Computed values

r²SCAN+U gives the (10-1) face of VMg₃O₄ [No. 13] a surface energy of 1.2 J/m2.
Ziman's formula (on r²SCAN's electron-phonon coupling, with PBEsol's spin-orbit correction) gives Ni₂HfB₂ [No. 139] a temperature coefficient of the phonon-limited resistivity at 300 K (r2SCAN, with any spin-orbit correction) of 0.451 % per K.
HSE06 with spin-orbit coupling predicts that chalcopyrite SnMgAs₂ [No. 122] has a signed inversion gap at the HSE06 level (positive if normal, negative if inverted) of 1.07 eV, a SOC-included electronic gap at the HSE06 level of 1.07 eV and a topologically nontrivial band gap calculated with HSE06 of 0.00 eV.
r2SCAN predicts that B27 TiSi has a crystal density of 4.28 g/cc, a decomposition energy (negative if stable) of -45 meV atom⁻¹, a cohesive energy Ec of 5.46 eV/atom and a DOS at the Fermi level of 0.24 per eV per atom. Experiment gives it a density of 4.21 g/cm³ (X-ray).
r²SCAN with the gap of HSE06, with independent particles predicts that WZnSrBaO₆ [No. 216] has a film extinction coefficient at 193 nm of 1.50 and a refractive index n of the film at 193 nm of 2.23.
r²SCAN+U, with HSE06's ε∞ predicts that Mn3Nb6O11 [P-3m1] has a total (electronic + ionic) dielectric constant of 14.
r2SCAN predicts that Sc5S7 [C2/m] has a ρph(300 K) along the best-conducting direction (r2SCAN, SOC-corrected where applicable) of 37.09 micro-ohm cm.
r²SCAN+U+rVV10 predicts that VNbO₅ [No. 85] has a net magnetic moment μ of 0.0 μB/atom.
Boltzmann equation in the hybrid HSE06 gives PtZnNa₂O₄ [No. 13] (temperature: 300) a κl,avg (HSE06, T = 300 K) of 6.3 W/(m K), a phonon thermal conductivity κph in the direction where it is lowest, from the Boltzmann equation with HSE06 at 300 K of 4.22 W/(m K), a ratio of maximum to minimum directional lattice thermal conductivity at 300 K from the Boltzmann transport equation with HSE06 of 2.20 and a mean relative phonon linewidth at 300 K (BTE, HSE06) of 2.05 %.
r2SCAN predicts that Mg4Pt2Cd [R-3m] has a current spin polarization P (majority minus minority) of 0.00 %, a ħω_p (minimum over directions) of 3.91 eV, a maximum plasma frequency over all directions of 5.88 eV, a ρ × λ of 14.4 10⁻¹⁶ Ω m², a resistivity times electron mean free path along the axis where the product is smallest of 12.4 10⁻¹⁶ Ω m² and a (ρλ)_max (worst axis) of 21.4 10⁻¹⁶ Ω m².
r²SCAN+rVV10 predicts that BiPr₂Te [No. 141] has a volume per atom of 34 A^3/atom.
r2SCAN gives Be₁₃Ca [No. 226] a crystal density of 1.94 g/cc, a decomposition energy (negative if stable) of -71 meV atom⁻¹, a cohesive energy Ec of 3.78 eV/atom and a DOS at the Fermi level of 0.10 per eV per atom. Measurements on it find a density of 1.904 g/cm³ (X-ray density).
r2SCAN gives the (112) face of AlIr₄Sc₃ [No. 47] an E_vac − EF of 4.3 eV.
r²SCAN+U gives CrSb₃P₆O₂₄ [No. 146] an E_f of -2.2 eV/atom.
r2SCAN predicts that Na₂N₂F [No. 166] has a phonon-limited resistivity at 300 K along the most conductive direction (r2SCAN) of 34.77 micro-ohm cm.
r2SCAN gives ZrLi₄O₄ [No. 63] a modulus of rigidity of 41 GPa and a Young's modulus E of 104 GPa.
r²SCAN with independent particles and r²SCANh's gap, at long wavelengths gives TiHf₃Pb₄O₁₂ [No. 6] (gap: own, wavelength: 589, thickness: 500) a static refractive index in the independent-particle approximation of 2.32 and an independent-particle birefringence Δn in the long-wavelength limit of 0.036.
r²SCAN+U predicts that V₃Ru₂NaO₁₂ [No. 2] has a crystal density of 3.94 g/cc and a decomposition energy (negative if stable) of 87 meV atom⁻¹.
r²SCAN+U predicts that FeBi₂O₆ [No. 149] has a crystal density of 8.02 g/cc and a DOS at the Fermi level of 0.14 per eV per atom.
r²SCAN+U with the gap of HSE06, with independent particles gives Mn₂CuO₅ [No. 15] a film extinction coefficient at 365 nm of 0.75 and a refractive index n of the film at 365 nm of 3.07.
r²SCAN+rVV10 gives the (011) surface of Zn2SiO4-III [Pnma] a surface energy of 1.0 J/m2.
r²SCAN+U gives alpha-FeSO₄ a phonon mean free path at 50% cumulative lattice thermal conductivity at 300 K (BTE, r2SCAN+U) of 14.7 nm and a four-phonon scattering fraction for heat-carrying modes at 300 K from the Boltzmann transport equation with r2SCAN+U of 10.9 %.
r2SCAN predicts that anti-K2NiF4-type Ca₄Sb₂O has a crystal density of 3.90 g/cc, a decomposition energy (negative if stable) of -71 meV atom⁻¹ and a cohesive energy Ec of 4.18 eV/atom.
r2SCAN predicts that Ni₂HoSi₃ [No. 139] (remark: 4f moments left out; the magnetic order is undecided) has a maximum local magnetic moment of 0.37 μ_B, a volume magnetization μ0M of 0.00 T, a spin polarization ratio at the Fermi energy (absolute value) of 0.00 % and a FM stabilisation energy against the most favourable competing order of -1 meV per magnetic atom.